Simulation summary

Within r2SCAN+rVV10, the band of the symmetric Ge-H stretch of GeH3 bonded to Ge (mixed with the symmetric Ge-H stretch of GeH3 bonded to Si; one mode per cell) at the reacting site after the step Ge2H6(g) → GeH3* + GeH3* (at two bonded surface atoms (bare Si and bare Ge)) on H-terminated Si(110) (apart from the reaction site) (1.3 nm² cell) (remark: not checked against measurements; the product may have lower forms) is found to have an infrared band strength per cell for out-of-plane polarisation of 63 km/mol.
The band of the antisymmetric deformation of CH3 bonded to Si (6 modes per cell) at the reacting site before the step O-SiMe3* + MgCp2 → O-Mg(C5H5)* + Si(C5H5)Me3 (earlier: SiMe3(NMe2) binds at O-H and loses NMe2 as HNMe2) on α-cristobalite SiO2(101) with 4.9 single silanols per nm² (1.6 nm² cell) was studied in DFT (PBEsol) (remark: not checked against measurements; rough, from few k-points), where its in-plane IR intensity per cell (x + y) equals 6.4 km/mol.
The band of the Al-N stretch of NH2 bonded to Al (2 modes per cell) at the reacting site before the step N-H* + SiMe3(NMe2) → N-SiMe3* + HNMe2 on AlN(10-10) with 1 ML NH2 atop surface Al and 1 ML H atop surface N (one per site) (0.9 nm² cell) was studied in DFT (PBEsol) (remark: not checked against measurements), where its infrared band strength per cell for out-of-plane polarisation equals 39 km/mol.
The band of the antisymmetric Mo-O stretch of O bonded to Mo (mixed with the Si-O stretch of O bonded to Mo and Si; one mode per cell) at the reacting site after the step O-H* + MoO2Cl2 → O-MoO2Cl* + HCl on OH-terminated 4H-SiC(0001) (one OH per surface Si atom) (1.0 nm² cell) was studied in r2SCAN+rVV10 (remark: not checked against measurements; an idealized termination; the product may have lower forms), where its infrared band strength per cell for out-of-plane polarisation equals 100 km/mol.
Within r2SCAN+rVV10, the band of the in-plane vibration of H bonded to three Mo (the lower in wavenumber of 2 such; one mode per cell) at the reacting site after the step N2H4 → NHNH2* + H* (N2H4 dissociates at a bond to H) on Mo(110) bearing 0.5 ML O at threefold hollow sites in a (2×1) arrangement (1.1 nm² cell) (remark: not checked against measurements; the product may have lower forms) is found to have an infrared band strength per cell for out-of-plane polarisation of 0.8 km/mol.
Within r2SCAN+rVV10, the band of the bend of OH bonded to Hf and two La (the highest in wavenumber of 4 such; one mode per cell) at the reacting site after the step O-HfCl3* + H2O → O-HfCl2(OH)* + HCl (earlier: HfCl4 binds at O-H and loses Cl as HCl) on hydroxylated hexagonal La2O3(0001) at a coverage of 10.0 OH per nm² (1.2 nm² cell) (remark: not checked against measurements; one of several forms of this termination; the product may have lower forms) is found to have an infrared band strength per cell for out-of-plane polarisation of 78 km/mol.
Within DFT (PBEsol), the band of the C-H stretch of CH3 bonded to two Si (the 3rd highest in wavenumber of 3 such; one mode per cell) at the reacting site after the step SiMe3(NMe2) → SiMe3* + NMe2* on bare β-Si3N4(0001) (1.5 nm² cell) (remark: not checked against measurements; the product may have lower forms) is found to have an infrared band strength per cell for out-of-plane polarisation of 75 km/mol.
Within DFT (PBEsol), the band of the rock of CH3 bonded to C (mixed with the rock of CH2 bonded to C and N; the 2nd highest in wavenumber of 3 such; one mode per cell) at the reacting site after the step Ge-H* + Hf(NEtMe)4 → Ge-Hf(NEtMe)3* + HNEtMe on 2×1-reconstructed (100) face of germanium with one hydrogen atom chemisorbed on every dimer atom (1.3 nm² cell) (remark: not checked against measurements; the product may have lower forms; rough, from few k-points) is found to have an in-plane IR intensity per cell (x + y) of 3.4 km/mol.